Simulation summary

r2SCAN predicts that the (100) surface plane of H-type La2Si2O7 has an ionization potential of 6.94 eV.

r2SCAN predicts that Al1 Cu2 In1 Te4 (#82) has an e-ph coupling parameter for 0.05 doped holes per atom using the r²SCAN functional of 0.13, a r2SCAN logarithmically averaged phonon energy ħω_log at a doping of 0.05 holes per atom of 9.1 meV, a Tc (anisotropic, r2SCAN, 0.05 holes/atom) of 0.0 K and a superconducting Tc at 0.05 holes/atom (r2SCAN) of 0.0 K.